Crystal  Symmetry  Functional  Result  measured
CdTlSb  Pnma  hybrid DFT (HSE06)  computed band gap 0.00 eV  -
PbGeTeO6  P312  a calculation of effective masses (r²SCAN on HSE06's structure, without spin-orbit coupling)  hole mass in the lightest direction 0.45 mₑ; hole mass in the heaviest direction 0.97 mₑ; holes' distance to the next band at their edge 1.42 eV; electrons' least distance to the next band, among the states near their edge 2.54 eV; holes' least distance to the next band, among the states near their edge 1.27 eV; distance from the electrons' edge to the other spin's 0.00 eV  -
hexagonal ZrO  P-62m  PBEsol, fully quasi-harmonic  mean linear thermal expansion at 300 K in the full quasi-harmonic approximation by PBEsol 6.6 10⁻⁶/K  -
Li2TlLuO4  I-4m2  DFT (r2SCAN)  density 8.08 g/cm³; energy above competing phases 40 meV/atom; cohesive energy 4.80 eV/atom  -
MgMnBr5  P1  r²SCAN+rVV10, averaged at 300 K  mean hole mass 3.60 mₑ  -
MoReGa5Ge  Cmmm  DFT (r2SCAN)  volume 18.8 Å³ per atom  -
CoRhAl2  Fm-3m  DFT-PBEsol  formation energy -0.82 eV per atom  -
LiAu3  Pm-3m  DFT (r2SCAN)  resistivity at 300 K 8.2 μΩ cm  -
ZnGeSbP  Pna21  r²SCAN+rVV10, averaged at 300 K  mean hole mass 0.54 mₑ  -
ThRh2Si2  I4/mmm  DFT (r2SCAN)  resistivity at 300 K of a square wire 8 nm wide in r2SCAN 24.2 μΩ cm  -
Be2C  Fm-3m  a learned potential, quasi-harmonic to first order, on a structure that the potential relaxed and DFT didn't  thermal expansion along c at 300 K by a learned potential 6.9 10⁻⁶/K  linear thermal expansion coefficient = 10.5 10⁻⁶/K (cubic)
ordered GeI0.5Cl3.5  R3m  rev-vdW-DF2  net magnetic moment 0.00 μB per atom  -